DFT results

Within PBEsol+U, double perovskite Sr₂InReO₆ (remark: without LO-TO splitting) is found to have a highest Γ-point phonon frequency of 767 cm^-1.